With DFT (r2SCAN), we obtain for Al$_6$Sn$_5$ in No. 167 an elastic stiffness constant C$_{13}$ of 29.52 GPa, an elastic stiffness constant C$_{33}$ of 125.6 GPa, an elastic stiffness constant C$_{44}$ of 33.14 GPa, a VRH Poisson's ratio of 0.230, a longitudinal wave velocity of the polycrystalline aggregate of 4.805 km s⁻¹ and a polycrystalline transverse sound velocity of 2.845 km s⁻¹.
With DFT-PBEsol, we obtain for MnRuNi2Al4 in P4/mmm, No. 123 an elastic stiffness constant C$_{13}$ of 148.8 GPa, an elastic stiffness constant C$_{33}$ of 195.8 GPa, an elastic stiffness constant C$_{44}$ of 127.8 GPa, a highest spin magnetic moment among all atomic sites of 2.260 Bohr magnetons, a VRH Poisson's ratio of 0.313 and a longitudinal wave velocity of the polycrystalline aggregate of 6.514 km s⁻¹.
With rVV10, we obtain for Fe$_2$Ni$_9$Sn in No. 123 an elastic stiffness constant C$_{13}$ of 142.1 GPa, an elastic stiffness constant C$_{33}$ of 236.6 GPa, an elastic stiffness constant C$_{44}$ of 102.5 GPa, a highest spin magnetic moment among all atomic sites of 2.933 Bohr magnetons, an E$_{MAE}$ (easy axis > 0) of -0.001 meV atom⁻¹ and a magnetocrystalline anisotropy constant K (K > 0 for an easy axis) of -0.019 MJ/m³.
With DFT-PBEsol, we obtain for Mg2GeS4 in P-3m1 (on the lattice of Mg2SiS4) an elastic stiffness constant C$_{13}$ of 39.03 GPa, an elastic stiffness constant C$_{33}$ of 151.8 GPa, an elastic stiffness constant C$_{44}$ of 29.21 GPa, a VRH Poisson's ratio of 0.303, a longitudinal wave velocity of the polycrystalline aggregate of 5.755 km s⁻¹ and a polycrystalline transverse sound velocity of 3.060 km s⁻¹.
Calculations on La$_2$PdCu in No. 123 with DFT-PBEsol yield an elastic stiffness constant C$_{13}$ of 55.13 GPa, an elastic stiffness constant C$_{33}$ of 80.23 GPa, an elastic stiffness constant C$_{44}$ of 13.23 GPa, a VRH Poisson's ratio of 0.397, a longitudinal wave velocity of the polycrystalline aggregate of 3.268 km s⁻¹ and a polycrystalline transverse sound velocity of 1.349 km s⁻¹.
Calculations on Mg$_2$TiAl in No. 123 with SG4 yield an elastic stiffness constant C$_{13}$ of 41.99 GPa, an elastic stiffness constant C$_{33}$ of 132.8 GPa, an elastic stiffness constant C$_{44}$ of 67.15 GPa and a VRH Poisson's ratio of 0.234.
With DFT-PBEsol, we obtain for Ni$_2$CuAl in No. 123 an elastic stiffness constant C$_{13}$ of 163.3 GPa, an elastic stiffness constant C$_{33}$ of 236.4 GPa, an elastic stiffness constant C$_{44}$ of 142.2 GPa, a VRH Poisson's ratio of 0.293, a longitudinal wave velocity of the polycrystalline aggregate of 6.300 km s⁻¹ and a polycrystalline transverse sound velocity of 3.409 km s⁻¹.
With DFT-PBEsol, we obtain for CaHfN2 in P4/nmm an elastic stiffness constant C$_{13}$ of 94.36 GPa, an elastic stiffness constant C$_{33}$ of 200.7 GPa, an elastic stiffness constant C$_{44}$ of 38.07 GPa and a VRH Poisson's ratio of 0.398.
Calculations on Co$_4$Ga$_3$Sn in No. 166 with DFT (r2SCAN) yield an elastic stiffness constant C$_{13}$ of 119.6 GPa, an elastic stiffness constant C$_{33}$ of 248.7 GPa, an elastic stiffness constant C$_{44}$ of 64.86 GPa, a highest spin magnetic moment among all atomic sites of 0.837 Bohr magnetons, a VRH Poisson's ratio of 0.321 and a longitudinal wave velocity of the polycrystalline aggregate of 5.306 km s⁻¹.
Calculations on Sc$_2$BiS in No. 166 with DFT-PBEsol yield an elastic stiffness constant C$_{13}$ of 72.55 GPa, an elastic stiffness constant C$_{33}$ of 128.2 GPa, an elastic stiffness constant C$_{44}$ of 62.41 GPa, a VRH Poisson's ratio of 0.298, a longitudinal wave velocity of the polycrystalline aggregate of 4.567 km s⁻¹ and a polycrystalline transverse sound velocity of 2.450 km s⁻¹.
Calculations on BaHSeBr in No. 186 with N12 yield an elastic stiffness constant C$_{13}$ of 10.05 GPa, an elastic stiffness constant C$_{33}$ of 17.69 GPa, an elastic stiffness constant C$_{44}$ of 8.97 GPa and a VRH Poisson's ratio of 0.385.
Calculations on Rb$_2$KAu$_3$Bi$_2$ in No. 166 with DFT-PBEsol yield an elastic stiffness constant C$_{13}$ of 12.24 GPa, an elastic stiffness constant C$_{33}$ of 41.81 GPa, an elastic stiffness constant C$_{44}$ of 7.65 GPa, a VRH Poisson's ratio of 0.326, a longitudinal wave velocity of the polycrystalline aggregate of 1.933 km s⁻¹ and a polycrystalline transverse sound velocity of 0.982 km s⁻¹.
Calculations on PbBi$_2$O$_6$ in No. 162 with DFT (r2SCAN) yield an elastic stiffness constant C$_{13}$ of 56.21 GPa, an elastic stiffness constant C$_{33}$ of 81.43 GPa, an elastic stiffness constant C$_{44}$ of 37.38 GPa, a VRH Poisson's ratio of 0.314, a longitudinal wave velocity of the polycrystalline aggregate of 4.046 km s⁻¹ and a polycrystalline transverse sound velocity of 2.106 km s⁻¹.
With DFT-PBEsol, we obtain for Sc$_2$ZrPd in No. 123 an elastic stiffness constant C$_{13}$ of 70.12 GPa, an elastic stiffness constant C$_{33}$ of 114.5 GPa, an elastic stiffness constant C$_{44}$ of 54.30 GPa, a VRH Poisson's ratio of 0.298, a longitudinal wave velocity of the polycrystalline aggregate of 4.998 km s⁻¹ and a polycrystalline transverse sound velocity of 2.680 km s⁻¹.
Calculations on CdI2-type titanium(IV) telluride with r2SCAN+D3(BJ) yield an elastic stiffness constant C$_{13}$ of 15.98 GPa, an elastic stiffness constant C$_{33}$ of 41.37 GPa, an elastic stiffness constant C$_{44}$ of 17.80 GPa and a VRH Poisson's ratio of 0.223.
With DFT (r2SCAN), we obtain for KBaSb in No. 189 an elastic stiffness constant C$_{13}$ of 14.05 GPa, an elastic stiffness constant C$_{33}$ of 46.06 GPa, an elastic stiffness constant C$_{44}$ of 14.56 GPa, a VRH Poisson's ratio of 0.260, a longitudinal wave velocity of the polycrystalline aggregate of 3.228 km s⁻¹ and a polycrystalline transverse sound velocity of 1.838 km s⁻¹.